Simulation summary

| Formula | Symmetry | Case | Method | Remark | Formation energy per atom [eV atom⁻¹] |
|---|---|---|---|---|---|
| Hf2PSeS | #1 | - | PET-OMat-S (machine-learned potential) | doubtful: it includes the strain energy of another functional's geometry | -1.39 |
| SrAl5Ga | P4mm | - | MACE-MPA-0 (machine-learned potential) | - | -0.11 |
| Be2HgZnTe2Se2 | #8 | - | MACE-MPA-0+D3(BJ) (machine-learned potential) | - | -0.34 |
| Ta6VC7 | #166 | - | r2SCAN+SOC | - | -0.70 |
| Cs2CuAgO2 | #69 | - | MACE-MPA-0 (machine-learned potential) | - | -0.97 |
| Al3GaSb2As2 | #35 | - | DFT-LDA | - | -0.26 |
| Cs2CaI3Cl | #71 | - | PET-MAD-S 1.6 (machine-learned potential) | - | -2.13 |
| La3Pd2Pt2Ga4 | #71 | - | PET-MAD-S 1.6 (machine-learned potential) | - | -1.00 |
| In2S2Se | #166 | - | r2SCAN+D4 | - | -0.74 |
| Hf3TiIn | #63 | - | r2SCAN+rVV10 | doubtful: it includes the strain energy of another functional's geometry | -0.10 |
| Ag2InGaTe4 | #121 | - | r2SCAN meta-GGA | - | -0.34 |
| Sb2CrS6 | #12 | 2D sheet, number of layers: 1 | r2SCAN meta-GGA | doubtful: it includes the strain energy of another functional's geometry | -0.42 |
| Ti2Nb2CN3 | P4mm | - | rev-vdW-DF2 | doubtful: it includes the strain energy of another functional's geometry | -1.45 |
| ZrTiWTe6 | P312 | - | rev-vdW-DF2 | - | -0.47 |
| Au2Ni3Sn2 | #166 | - | GGA-PBEsol | - | -0.14 |
| ordered SrMg0.8Zn0.2 | #123 | - | BEEF-vdW | doubtful: it includes the strain energy of another functional's geometry | -0.08 |
| Ca4FeNi2C5 | #12 | - | DFT-LDA | not the ground state; doubtful: it includes the strain energy of another functional's geometry | -0.07 |
| Sr2GeO4 | Fddd | - | OFR2 | doubtful: it includes the strain energy of another functional's geometry | -2.57 |
| V4Mo3 | R-3m | - | r2SCAN meta-GGA | - | -0.12 |
| LaBiO3 | #62 | - | MACE-MPA-0 (machine-learned potential) | - | -2.47 |
| YScAg4 | #123 | - | vdW-DF3-opt2 | doubtful: it includes the strain energy of another functional's geometry | -0.34 |
| Ca2RhIn3 | #194 | - | HSE06 hybrid DFT | doubtful: it includes the strain energy of another functional's geometry | -0.56 |
| Si3Ge2Sn | #8 | - | HSE06 hybrid DFT | - | 0.07 |
| RbAlO2 | I-42d | - | WC | doubtful: it includes the strain energy of another functional's geometry | -2.65 |
| Ti2Ni2CuAl5 | P4/mbm | - | GGA-PBEsol | - | -0.44 |
| W5GeSi9 | I4mm | - | DFT-LDA | doubtful: it includes the strain energy of another functional's geometry | -0.38 |
| Hg6TeSSe4 | #8 | - | r2SCAN meta-GGA | - | -0.21 |
| Zr2PdGa | #123 | - | SevenNet-l3i5 (machine-learned potential) | doubtful: it relaxed to a cell whose proportions differ from the given one's by over 8% | -0.63 |
| Mg3ZnIn | #12 | - | HSE06 hybrid DFT | doubtful: it includes the strain energy of another functional's geometry | -0.06 |
| W2Pt2AgAu | #74 | - | r2SCAN meta-GGA | - | -0.13 |
| Ti3Ir2NiGa2Si | #38 | - | MACE-MPA-0 (machine-learned potential) | - | -0.78 |
| MnIr3Al2 | #164 | - | MACE-MPA-0 (machine-learned potential) | - | -0.72 |